| Compound | Space group | Case | Theory | Remark | Result |
|---|---|---|---|---|---|
| Cu<sub>2</sub>SiO<sub>4</sub> | I-42d | - | r²SCAN | doubtful | elastic constant C11 196.2 GPa; elastic constant C12 137.3 GPa; elastic constant C13 140.0 GPa; elastic constant C33 153.8 GPa; elastic constant C44 42.85 GPa |
| CrAs<sub>2</sub> | P6<sub>3</sub>/mmc | - | optB88-vdW+U | - | elastic constant C11 81.80 GPa; elastic constant C12 107.7 GPa; elastic constant C13 53.86 GPa; elastic constant C33 259.3 GPa; elastic constant C44 49.69 GPa |
| BaRhAs2 | R-3m | - | SevenNet-0 (machine-learned potential) | doubtful: it relaxed to a cell whose proportions differ from the given one's by over 8% | elastic constant C11 99.13 GPa; elastic constant C12 93.40 GPa; elastic constant C13 53.94 GPa; elastic constant C33 72.95 GPa; elastic constant C44 13.58 GPa |
| AlPt | Pm-3m | on the lattice of ScPt | PET-OMAD-S (machine-learned potential) | - | elastic constant C11 70.14 GPa; elastic constant C12 72.11 GPa; elastic constant C44 26.02 GPa |
| ZrVC | I-42d | - | GGA-PBEsol | doubtful: the cell is unstable against strain in DFT | elastic constant C11 400.5 GPa; elastic constant C12 76.36 GPa; elastic constant C13 118.7 GPa; elastic constant C33 356.1 GPa; elastic constant C44 97.13 GPa |
| MnCo<sub>4</sub> | I4/m | - | r²SCAN | doubtful | elastic constant C11 233.8 GPa; elastic constant C12 147.5 GPa; elastic constant C13 148.1 GPa; elastic constant C33 220.0 GPa; elastic constant C44 90.64 GPa; highest zone-centre vibration of the computed cell 286.6 cm⁻¹ |
| Sr<sub>3</sub>ZnO<sub>4</sub> | I-42m | - | GGA-PBEsol | doubtful: the cell is unstable against strain in DFT | elastic constant C11 204.0 GPa; elastic constant C12 75.56 GPa; elastic constant C13 51.26 GPa; elastic constant C33 55.11 GPa; elastic constant C44 10.94 GPa |
| MgTaSb | P4/nmm | - | HSE | doubtful: the cell is unstable against strain in DFT | elastic constant C11 84.14 GPa; elastic constant C12 144.6 GPa; elastic constant C13 53.00 GPa; elastic constant C33 186.0 GPa; elastic constant C44 34.66 GPa |